First-principles data

r2SCAN+rVV10 predicts that the reaction As-Se + HCl → As-Cl + H-Se of one molecule with one As-Se bond in As2Se3 in non-crystalline form (at one 2.43 Å bond picked for a low transition state and for a low product, with the attacked As bonded to 3 Se, and the leaving Se to 2 As at an angle of 88° to the bond, before the molecule comes) (remark: a learned potential made the glass) has a Bader effective charge of the As being attacked of 0.54 e and an atoms-in-molecules (AIM) net charge of the leaving selenium of -0.36 e.